monoclinic HfO2 in P21/c, Ca on Hf's site next to Ti on Hf's site | HSE (remark: the host may rearrange around Ca_Hf–Ti_Hf(+2); the host may rearrange around Ca_Hf(0)) | binding energy (positive if they attract) (Ca_Hf(0) + Ti_Hf(+1) + h⁺ → Ca_Hf–Ti_Hf(+2)) 0.68 eV